r2SCAN+rVV10 predicts that TaF₅(ads) on a-SiO₂, OH site density 4.1 /nm² (intact molecule, surface coverage 0.69 nm^-2) (remark: this method missed its lab check; one small patch, and a learned potential made the glass; counts from the monomer, though the vapour can be largely dimers; the surface is metastable, as it has a lower form) has an adsorption energy, negative when adsorption is favourable of -1.42 eV.